InTaS2 (P63/mmc) / r2SCAN+rVV10, from the optical spectrum / Drude plasma energy ħω_p: 3.18 eV
ThTiBr8 (P-43m) / HSE / calculated min. direct gap: 3.76 eV